NiCu₁₀Al₃ (No. 156) / EAM (force field) (remark: without LO-TO splitting) / highest optical phonon frequency at Γ 283 1/cm
Ti4CdAg (Pmmn) / DFT (PBEsol) (remark: without LO-TO splitting) / highest optical phonon frequency at Γ 280 1/cm